First-principles data

DFT (PBEsol) run on NbMo2 (space group I4/mmm) finished: formation energy = -0.10 eV/atom
the Bethe-Salpeter equation (on r2SCAN's bands) run on PdBrCl (space group P3m1) finished: binding energy of the lowest singlet exciton by the Bethe-Salpeter equation = 0.546 eV, height of the lowest singlet exciton above the lowest triplet = 301.4 meV
r2SCAN+rVV10 run on Na5O2Cl (space group I4/mcm) finished: formation energy = -1.46 eV/atom
DD-r2SCANH with spin-orbit coupling run on Hg2AsCl (space group Pmma) finished: calculated band gap = 1.39 eV
DFT (r2SCAN) run on Zr6RuBi2 (space group P-62m) finished: formation energy = -0.45 eV/atom
r2SCAN, with a core hole run on half-Heusler ZrPdBi, element: Pd finished: mean Pd 3d5/2 binding energy with a core hole = 337.78 eV, range of the Pd 3d5/2 binding energies over the sites = 0.00 eV
r2SCAN+rVV10 run on GaAlF6 (space group Imma) finished: volume = 14.8 Å³/atom
time-dependent LDA run on MgS2 (space group P-42_1m) finished: main peak of electron energy loss by TDDFT = 18.6 eV
DFT (r2SCAN) run on K2CuAs (space group Cmcm) finished: electronic permittivity by r2SCAN = 5.99
r2SCAN with independent particles and HSE06's gap run on Sr5Hg7Ti12O36 (space group P-1) finished: electronic permittivity by independent particles = 5.90, Abbe number = 13.8, spread of the onset of absorption between polarisations = 0.05 eV, absorption coefficient at 589 nm = 0.00 per μm
DFT (PBEsol) run on Zr2Ge (space group I4/mcm) finished: product of λ and the phonons' mean square energy = 94 meV², logarithmic mean energy of the phonons that couple = 18.9 meV, thermodynamic critical field at 0 K = 0 mT
DFT (r2SCAN) run on La4Si3 (space group I4/mmm) finished: formation energy = -0.51 eV/atom